Calculated properties

(110) face of silicon with one hydrogen atom chemisorbed on each outermost atom, band of the Si-H stretch of SiH bonded to three Si (5 modes per cell) at the reacting site before the step Si-H* + MoO2Cl2 → Si-MoO2Cl* + HCl, slab model with a cell area of 1.3 nm²
functional: r2SCAN+rVV10
lowest harmonic frequency in the band: 2140 1/cm
ν̃_harm of the band's highest-wavenumber component: 2151 1/cm
harmonic vibrational frequency for an electric field normal to the surface: 2150 1/cm
harmonic vibrational wavenumber for polarisation in the surface plane: 2141 1/cm

hydroxylated α-Al2O3(0001), with 15.3 bridging OH per nm², band of the bend of OH bonded to two Al (the 2nd highest in wavenumber of 3 such; 2 modes per cell) at the reacting site before the step O-H* + O-HfCl3* → (O)2HfCl2* + HCl (earlier: HfCl4 binds at O-H and loses Cl as HCl), 1.4 nm² cell
functional: r2SCAN+rVV10
remark: such values missed their lab check in r2SCAN+rVV10
lowest harmonic frequency in the band: 852 1/cm
ν̃_harm of the band's highest-wavenumber component: 876 1/cm
harmonic vibrational frequency for an electric field normal to the surface: 874 1/cm
harmonic vibrational wavenumber for polarisation in the surface plane: 853 1/cm

β-Si3N4(0001) with 6.0 NH2 and 6.0 NH per nm², band of the skeletal bend at C bonded to Mo and O (mixed with the skeletal bend at Mo bonded to five C and N; the higher in wavenumber of 2 such; 2 modes per cell) at the reacting site after the step Mo(CO)6 → Mo(CO)5* + CO, 1.5 nm² cell
functional: r2SCAN+rVV10
remark: such values missed their lab check in r2SCAN+rVV10; the product may have lower forms
lowest harmonic frequency in the band: 544 1/cm
ν̃_harm of the band's highest-wavenumber component: 551 1/cm

α-cristobalite SiO₂(101) at a coverage of 4.9 NH₂ nm⁻², band of the antisymmetric C-H stretch of CH3 bonded to N (the lower in wavenumber of 2 such; 3 modes per cell) at the reacting site after the step N-H* + Hf(NEtMe)4 → N-Hf(NEtMe)3* + HNEtMe, slab model with a cell area of 1.6 nm²
functional: r2SCAN+rVV10
remark: such values missed their lab check in r2SCAN+rVV10; one of several forms of this termination; the product may have lower forms
lowest harmonic frequency in the band: 2959 1/cm
ν̃_harm of the band's highest-wavenumber component: 2972 1/cm
harmonic vibrational frequency for an electric field normal to the surface: 2969 1/cm
harmonic vibrational wavenumber for polarisation in the surface plane: 2964 1/cm

(2×1)-reconstructed Ge(100) surface with each dimer capped by one OH and one H and all OH on the same side of the row, band of the rock of CH3 bonded to Si (the highest in wavenumber of 3 such; 3 modes per cell) at the reacting site after the step O-H* + SiMe3(NMe2) → O-SiMe3* + HNMe2, slab model with a cell area of 1.3 nm²
functional: r2SCAN+rVV10
remark: the product may have lower forms
lowest harmonic frequency in the band: 845 1/cm
ν̃_harm of the band's highest-wavenumber component: 858 1/cm
harmonic vibrational frequency for an electric field normal to the surface: 850 1/cm
harmonic vibrational wavenumber for polarisation in the surface plane: 855 1/cm

pristine Ru(0001) slab, band of the bend of CH bonded to two C and Ru (mixed with the bend of NH bonded to C and Ru; C-C stretch of CH bonded to two C and Ru; the 7th highest in wavenumber of 7 such; 5 modes per cell) at the reacting site after the step aniline → NHPh* + H* (aniline dissociates at a bond to H), slab model with a cell area of 1.0 nm²
functional: r2SCAN+rVV10
remark: such values missed their lab check in r2SCAN+rVV10; the product may have lower forms
lowest harmonic frequency in the band: 746 1/cm
ν̃_harm of the band's highest-wavenumber component: 810 1/cm